Simulation summary

Crystal	Symmetry	Method	Heat of formation [eV/atom]
MoSc2O6	No. 150	r²SCAN+U	-3.05